At the r2SCAN meta-GGA level, AgPt2V (space group P4/mmm) shows an average partial charge on vanadium by Bader partitioning of 1.28 e, an average partial charge on platinum by Bader partitioning of -0.72 e and an average partial charge on silver by Bader partitioning of 0.16 e.
According to r2SCAN meta-GGA, Ta3V2W3 (space group Immm) has an average partial charge on tantalum by Bader partitioning of 0.54 e, an average partial charge on vanadium by Bader partitioning of 0.51 e and an average partial charge on tungsten by Bader partitioning of -0.88 e.
According to r2SCAN meta-GGA, Cu3Pt2Sc4 (space group P-3m1) has an average partial charge on scandium by Bader partitioning of 1.56 e, an average partial charge on platinum by Bader partitioning of -2.08 e and an average partial charge on copper by Bader partitioning of -0.70 e.
At the r2SCAN meta-GGA level, CuGa4Rh3Y2 (space group P-4m2) shows an average partial charge on yttrium by Bader partitioning of 1.78 e, an average partial charge on rhodium by Bader partitioning of -1.24 e, an average partial charge on copper by Bader partitioning of -0.22 e and an average partial charge on gallium by Bader partitioning of 0.09 e.
At the r2SCAN+U level, CrF6In2Rb (space group Pnnm) shows an average partial charge on rubidium by Bader partitioning of 0.88 e, an average partial charge on indium by Bader partitioning of 0.89 e, an average partial charge on chromium by Bader partitioning of 2.06 e and an average partial charge on fluorine by Bader partitioning of -0.79 e.
According to r2SCAN meta-GGA, LaMg6Sn2 (space group P4/mmm) has an average partial charge on lanthanum by Bader partitioning of 1.43 e, an average partial charge on magnesium by Bader partitioning of 0.51 e and an average partial charge on tin by Bader partitioning of -2.24 e.
At the r2SCAN+U level, NiPdTeO6 (space group P42nm) shows an average partial charge on nickel by Bader partitioning of 1.44 e, an average partial charge on palladium by Bader partitioning of 1.59 e, an average partial charge on tellurium by Bader partitioning of 3.38 e and an average partial charge on oxygen by Bader partitioning of -1.07 e.
At the r2SCAN meta-GGA level, B7NiSc3 (space group Cmcm) shows an average partial charge on scandium by Bader partitioning of 1.57 e, an average partial charge on nickel by Bader partitioning of 0.17 e and an average partial charge on boron by Bader partitioning of -0.70 e.
At the r2SCAN meta-GGA level, Li2MnSnS4 (space group Pna21) shows an average partial charge on lithium by Bader partitioning of 0.89 e, an average partial charge on manganese by Bader partitioning of 1.24 e, an average partial charge on tin by Bader partitioning of 1.62 e and an average partial charge on sulfur by Bader partitioning of -1.16 e.
At the r2SCAN meta-GGA level, MgNiSi2 (space group Cmcm) shows an average partial charge on magnesium by Bader partitioning of 1.62 e, an average partial charge on nickel by Bader partitioning of -1.13 e and an average partial charge on silicon by Bader partitioning of -0.25 e.
According to r2SCAN+rVV10, C2H10Co2F4N2O6P2 (space group C2/c) has an average partial charge on nitrogen by Bader partitioning of -1.18 e, an average partial charge on hydrogen by Bader partitioning of 0.34 e, an average partial charge on cobalt by Bader partitioning of 1.48 e, an average partial charge on carbon by Bader partitioning of 0.32 e, an average partial charge on phosphorus by Bader partitioning of 3.88 e and an average partial charge on oxygen by Bader partitioning of -1.53 e.
At the r2SCAN meta-GGA level, PdPt6Ru (space group P4/mmm) shows an average partial charge on ruthenium by Bader partitioning of 0.61 e, an average partial charge on palladium by Bader partitioning of 0.14 e and an average partial charge on platinum by Bader partitioning of -0.13 e.